formula & case & functional & remark & C_Q(¹⁷O) [MHz] & quadrupolar asymmetry parameter η$_Q$ \\
\hline
amorphous-phase InGaZnO$_4$ & O atom (neighbours Ga at 1.87 Å (which has 4 O), Ga at 1.92 Å (5 O), In at 2.09 Å (5 O); 2.91 Å from the defect) at an O vacancy (charge 0; the missing O was bonded to 2 In and 1 Ga; nearest metals In at 1.4 Å, Ga at 1.7 Å, In at 2.2 Å, Ga at 3.7 Å and Ga at 3.7 Å) & HSE06 on r2SCAN geometries & such values missed their lab check; a learned potential made the glass & 4.52 & 0.20 \\